Relaxed structures from a DFT study of C on N's site next to Mg on B's site in BN (F-43m)

They can include metastable forms, forms that only their symmetry keeps from distorting, and reference structures, such as a clean host or a free molecule. Many lattices were held, and may come from another functional. Learned potentials proposed many of the starting structures, and made any amorphous part.

A supercell with the defect (107 B, 1 C, 1 Mg and 107 N atoms, charge +1, net moment 1 μB), relaxed in HSE06:
216
Lattice="0 10.8294 0 -10.8294 0 0 0 0 10.8294" pbc="T T T"
B -7.193 0.03 0.026
B -3.612 0.009 0.008
B -5.404 1.819 0.005
B -1.839 1.866 0.028
B -7.218 3.608 0
B -3.622 3.619 0.007
B -0.002 3.62 0.009
B -9.021 5.41 0.004
B -5.41 5.407 0.005
B -1.823 5.396 0.01
B -7.202 7.204 0.002
B -3.614 7.215 0.002
B -0.032 7.165 0.048
B -5.412 9.028 0
B -1.815 9.017 0.006
N -9.934 0.899 0.887
N -6.287 0.934 0.904
N -2.718 0.915 0.913
N -8.123 2.706 0.9
N -4.511 2.717 0.907
N -0.91 2.729 0.92
N -9.928 4.513 0.908
N -6.318 4.512 0.903
N -2.721 4.507 0.909
N -8.125 6.318 0.898
N -4.515 6.316 0.903
N -0.939 6.275 0.916
N -6.314 8.126 0.897
N -2.714 8.116 0.904
N -4.51 9.93 0.904
N -0.925 9.927 0.904
N -10.052 7.999 1.001
N -7.996 10.046 1.004
B -9.003 0.019 1.821
B -5.405 0.009 1.813
B -1.816 0.003 1.812
B -7.213 1.815 1.809
B -3.614 1.811 1.815
B -0.005 1.808 1.807
B -9.024 3.609 1.805
B -5.416 3.613 1.808
B -1.811 3.615 1.819
B -7.223 5.416 1.804
B -3.617 5.412 1.809
B -0.009 5.403 1.82
B -9.054 7.211 1.816
B -5.418 7.22 1.804
B -1.819 7.208 1.815
B -3.613 9.024 1.807
B -0.026 9 1.823
B -7.207 9.051 1.818
N -8.117 0.926 2.728
N -4.506 0.907 2.717
N -0.904 0.901 2.708
N -9.928 2.706 2.707
N -6.313 2.713 2.711
N -2.709 2.707 2.716
N -8.123 4.512 2.706
N -4.516 4.512 2.71
N -0.91 4.508 2.72
N -9.934 6.296 2.732
N -6.321 6.319 2.704
N -2.718 6.311 2.714
N -8.128 8.128 2.704
N -4.513 8.121 2.709
N -0.932 8.117 2.733
N -9.927 9.924 2.704
N -6.29 9.932 2.732
N -2.713 9.927 2.715
B -10.825 0.001 3.605
B -7.211 0.007 3.616
B -3.605 0.002 3.616
B -9.021 1.815 3.615
B -5.411 1.808 3.613
B -1.804 1.804 3.613
B -7.218 3.613 3.607
B -3.613 3.608 3.612
B -0.002 3.606 3.61
B -9.029 5.409 3.611
B -5.42 5.414 3.606
B -1.812 5.408 3.611
B -7.226 7.223 3.601
B -3.62 7.213 3.605
B -0.007 7.216 3.616
B -9.024 9.027 3.605
B -5.408 9.026 3.615
B -1.815 9.024 3.616
N -9.925 0.905 4.513
N -6.306 0.907 4.516
N -2.7 0.896 4.523
N -8.117 2.716 4.511
N -4.509 2.706 4.516
N -0.903 2.703 4.514
N -9.928 4.509 4.508
N -6.316 4.513 4.509
N -2.711 4.508 4.514
N -8.123 6.317 4.509
N -4.516 6.314 4.51
N -0.91 6.312 4.516
N -9.932 8.125 4.519
N -6.317 8.122 4.51
N -2.716 8.116 4.517
N -8.119 9.93 4.513
N -4.501 9.926 4.523
N -0.901 9.927 4.517
B -9.014 0.009 5.41
B -5.407 0.003 5.416
B -1.784 0.002 5.417
B -10.822 1.813 5.41
B -7.21 1.811 5.408
B -3.605 1.804 5.418
B -9.023 3.619 5.4
B -5.414 3.609 5.411
B -1.807 3.606 5.413
B -7.219 5.415 5.405
B -3.618 5.405 5.407
B -0.003 5.404 5.405
B -9.025 7.216 5.407
B -5.421 7.215 5.403
B -1.822 7.192 5.392
B -10.824 9.038 5.412
B -7.217 9.025 5.408
B -3.624 9.01 5.399
N -8.11 0.916 6.306
N -4.5 0.897 6.323
N -0.895 0.902 6.329
N -9.922 2.734 6.294
N -6.308 2.709 6.314
N -2.706 2.705 6.318
N -8.115 4.512 6.306
N -4.512 4.509 6.314
N -0.907 4.512 6.31
N -9.93 6.302 6.303
N -6.313 6.313 6.308
N -2.713 6.31 6.312
N -8.12 8.117 6.313
N -4.51 8.117 6.31
N -0.904 8.118 6.325
N -9.923 9.934 6.327
N -6.309 9.929 6.311
N -2.681 9.918 6.342
B -1.943 8.857 7.08
B -7.21 0.009 7.206
B -3.604 0.004 7.237
B -10.764 0.072 7.22
B -5.41 1.806 7.219
B -1.801 1.813 7.222
B -8.997 1.868 7.183
B -7.207 3.617 7.213
B -3.612 3.607 7.218
B -0.001 3.62 7.208
B -9.025 5.397 7.202
B -5.414 5.41 7.212
B -1.811 5.401 7.214
B -7.212 7.212 7.203
B -3.631 7.194 7.202
B 0 7.174 7.207
B -9.018 9.018 7.21
B -5.404 9.033 7.206
N -6.314 0.904 8.119
N -2.694 0.903 8.127
N -9.886 1.024 8.051
N -8.103 2.731 8.113
N -4.51 2.706 8.12
N -0.909 2.73 8.114
N -9.926 4.512 8.115
N -6.305 4.511 8.115
N -2.715 4.512 8.118
N -8.104 6.284 8.094
N -4.51 6.313 8.115
N -0.909 6.298 8.117
N -9.922 8.058 8.094
N -6.291 8.115 8.094
N -2.7 8.119 8.119
N -8.117 9.93 8.1
N -4.505 9.929 8.121
N -0.621 10.128 8.401
B -9.045 0.08 8.922
B -5.412 0.009 9.025
B -7.216 1.811 9.019
B -3.612 1.815 9.031
B -0.005 1.869 9.018
B -9.016 3.619 9.021
B -5.413 3.607 9.024
B -1.815 3.621 9.025
B -7.207 5.401 9.02
B -3.618 5.405 9.025
B -0.002 5.4 9.027
B -9.015 7.161 8.999
B -5.403 7.218 9.019
B -1.818 7.175 9.03
B -0.021 8.819 9.014
B -7.19 9.034 8.995
B -3.609 9.04 9.028
B -1.802 0.071 9.088
C -10.345 10.166 9.505
N -7.982 7.98 9.779
N -8.134 0.903 9.917
N -4.508 0.908 9.927
N -9.925 2.727 9.927
N -6.315 2.709 9.925
N -2.729 2.734 9.931
N -8.115 4.513 9.925
N -4.518 4.511 9.925
N -0.909 4.51 9.929
N -9.927 6.299 9.929
N -6.292 6.298 9.916
N -2.723 6.301 9.925
N -4.504 8.125 9.921
N -0.936 8.058 9.934
N -6.31 9.93 9.923
N -2.698 9.935 9.928
N -0.97 1.022 9.965
Mg -9.184 9.194 10.68
B -0.105 0.074 10.812
B -9.029 1.807 10.823
